α-Na2MoO4: theory against experiment

Density: calculated: DFT (PBEsol) 3.643 g/cm³; r2SCAN+U 3.67 g/cm³; r2SCAN+U+rVV10 3.73 g/cm³; r2SCAN+rVV10 3.73 g/cm³; hybrid DFT (HSE06) 3.61 g/cm³; r2SCANh 3.7 g/cm³; DFT (PBE) 3.494 g/cm³; DFT (r2SCAN) 3.67 g/cm³ | measured: 3.5 g/cm³; 3.6 g/cm³ (cubic, H1_1 type)